Calculated properties

## AlB3P2As2(11-20) surface (P3m1), 5.1 Å film
v2-sregTM results
remark: doubtful: the gap is so narrow that the bands may be crossed or inverted
calculated VBM–CBM gap: 0.04 eV

## ZnNiBa2 (R3m)
WC results
density of states within about 0.2 eV of the Fermi energy: 0.630 states/eV per atom
Fermi velocity averaged over the Fermi surface: 3.581 10⁵ m/s
elastic stiffness constant C11: 49.20 GPa
elastic stiffness constant C12: 28.94 GPa
elastic stiffness constant C13: 11.44 GPa
elastic stiffness constant C33: 31.96 GPa

## Zn2Cd3SeTe4 (Imm2)
DFT-PBEsol results
volume: 30.3 Å3/atom

## Bi5GaBa2 (I4mm), neutral missing barium atom, 32-atom cell, from the pure elements
mBEEF results
remark: doubtful: it includes the strain energy of another functional's geometry
energy of formation: 2.45 eV

## Zn6AgZr2 (P6/mmm)
SevenNet-0 (machine-learned potential) results
remark: without LO-TO splitting
highest phonon wavenumber at q = 0 (without LO–TO splitting): 187 cm-1

## Ir8Mg(100) surface (I4/mmm), 8.2 Å film
DFT-HSE06 results
remark: doubtful: it includes the strain energy of another functional's geometry
surface energy: 3.16 J m-2

## Sn7In6 (R-3m)
DFT-r2SCAN results
density of states within about 0.4 eV of the Fermi energy: 0.470 states/eV per atom

## Mo2Ta2Se5Te3 (P3m1), neutral missing selenium atom (site 2 of 5), 36-atom cell, from the pure elements
rVV10 results
energy of formation: 3.07 eV

## Cs2GeAs2 (Ibam), barium dopant on a cesium site, 12.5% Ba
mBEEF results
total magnetic moment per cell: 1 μB
largest on-site spin moment: 0.084 μB

## Sc2GeTe4 (C2/m), lead dopant on a germanium site, 1 in 5
DFT-PBEsol results
remark: doubtful: it relaxed to a cell whose proportions differ from the given one's by over 8%
calculated E_LUMO − E_HOMO: 0.169 eV

## Pb2CdS3 (P-3m1), neutral Cd vacancy, 24-atom cell
DFT-HSE06 results
calculated largest Eg near the Fermi energy: 0.863 eV
calculated E_LUMO − E_HOMO: 0.000 eV

## ordered GaTe0.5S0.5, atomically thin sheet
MS-PBEl results
remark: doubtful
conduction band minimum below the vacuum level: 3.64 eV